DFT (PBEsol) predicts that W diffusion along the coincidence interface of Mo(110) with Si-terminated 3C-SiC(111) (near-coincidence 6:5 cell, rotated through 19.5°, SiC layer under 2.3% and 0.2% in-plane strain) (remark: the same calculation in r2SCAN missed its lab check; an idealized interface) has a relative stability of substitutional W (energy above the lowest-energy W state there) of 0.00 eV, an energy of the W_Mo–v_Mo pair above the most favourable W configuration there of 1.18 eV and a ΔE_int for W (interstitial or interstitialcy, relative to the most stable W state there) of 2.12 eV. DFT (r2SCAN) predicts that W diffusion along the coincidence interface of Mo(110) with Ti-terminated TiN(111) (matched at 14:13 surface cells, rotated by 0.8°, TiN strained by 0.2% and -2.7%) (remark: this method missed its lab check; an idealized interface) has a relative stability of substitutional W (energy above the lowest-energy W state there) of 0.00 eV and an energy of the W_Mo–v_Mo pair above the most favourable W configuration there of 2.96 eV. DFT (r2SCAN) predicts that W diffusion along the coincidence interface of Ru(0001) with Si-terminated 3C-SiC(111) (near-coincidence 4:3 cell, rotated through 30°, SiC layer under 1.4% and 1.4% in-plane strain) (remark: this method missed its lab check; an idealized interface) has a relative stability of substitutional W (energy above the lowest-energy W state there) of 0.00 eV and an energy of the W_Ru–v_Ru pair above the most favourable W configuration there of 2.03 eV. RPBE predicts that W diffusion along the symmetric tilt grain boundary of hcp Ru with boundary plane (10-12) and tilt axis [1-210] (remark: the same calculation in r2SCAN missed its lab check) has a relative stability of substitutional W (energy above the lowest-energy W state there) of 0.00 eV and an energy of the W_Ru–v_Ru pair above the most favourable W configuration there of 1.53 eV.